At the r²SCAN+rVV10 level, cubic ZnS(110) on top of orthorhombic YF3(010) shows a work of separation W_sep of 0.31 J m-2, a shortest interfacial contact distance of 2.09 Å and an interfacial dipole of 0.04 eV. According to r²SCAN+rVV10 with HSE06 band edges, the orthorhombic Cu2CdGeS4(110)/tetragonal AgAlSe2(103) heterojunction has a valence-band offset (Cu2CdGeS4 minus AgAlSe2) of 0.72 eV and a conduction-band offset (Cu2CdGeS4 minus AgAlSe2) of 0.10 eV.